First-principles data

We ran r²SCAN on YNiIn (P-62m) and found that its resistivity rise at 300 K is 0.35 % per K, its resistivity at 77 K is 8.6 μΩ cm, its resistivity of 8nm wire along best of three axes at 300 K is 31 μΩ cm, its current weighted mean free path at 300 K is 3.8 nm, its Drude lifetime at 300 K is 7.3 fs and its electronic thermal conductivity by Wiedemann Franz at 300 K is 16 W/(m K).